[HSE06-D3(BJ)//r²SCAN+rVV10] hydroxylated monoclinic HfO2(-111) slab with a terminal OH density of 2.3 nm⁻² and a bridging OH density of 2.3 nm⁻², reaction O-H* + Ru(dmbd)(CO)3 → O-Ru(CO)3(dmbd·H)* (Ru(dmbd)(CO)3 = tricarbonyl(2,3-dimethylbutadiene)ruthenium), 1.31 nm² surface unit cell (remark: r2SCAN+rVV10 missed its lab check on barriers; a lower path may exist): activation barrier (from the adsorbed state) = 1.86 eV, transition-state energy (relative to the separated reactants) = 0.74 eV